RhV7 (space group Im-3m), Ru atom occupying a Rh lattice site, substituted fraction x = 1/4 | DFT-r2SCAN | near-Fermi-level density of states (DOS, window half-width ≈ 0.4 eV): 1.216 states/eV per atom
InAlPAs (space group Cm), neutral Al vacancy (next to 1 As and 3 P), 36-atom cell, from the pure elements | DFT-PBEsol (remark: doubtful) | E_form: 4.39 eV
Mg4La3 (space group I4/mmm) | DFT-PBEsol | calculated bandgap: 0.00 eV
Ni7Co2(11-20) surface (space group P-31m), film 4.2 angstroms in thickness | HSE12 (remark: doubtful: the run may have ended in a false, metastable or unconverged electronic or spin state) | net magnetic moment μ: 1.21 μ_B/atom
Ga2InP3 (space group P2), Si atom occupying a P lattice site (next to 3 Ga and 1 In), substituted fraction x = 1/12 | r2SCAN+D3(BJ)-ATM | calculated max. energy gap near E_F: 1.213 eV | calculated HOMO-LUMO energy gap ΔE_HL: 0.000 eV
SrPd2In (space group P63/mmc), (10-10) surface, 11.9 Å film | HISS | calculated bandgap: 0.00 eV
Cd6SSe5 (space group Cmmm), neutral H in an interstitial position, 24-atom supercell, elemental reference states | DFT-PBEsol | E_form: 0.31 eV
BiCs2F6 (space group Fm-3m) | SevenNet-0 (machine-learned potential) | lowest optical phonon frequency at Γ (imaginary shown as negative): -62.53 1/cm